ordered Hf0.5Zr0.5O2 (P-1), substitutional Li on the Hf site (Li_Hf), an ordered alloy
functional: DFT-r2SCAN
remark: this charge state isn't settled
d_min(Li–O), q = +1: 1.92 Å
displacement of Li from the lattice site in charge state +1: 0.79 Å
d_min(Li–O), q = -3: 1.94 Å
displacement of Li from the lattice site in charge state -3: 0.23 Å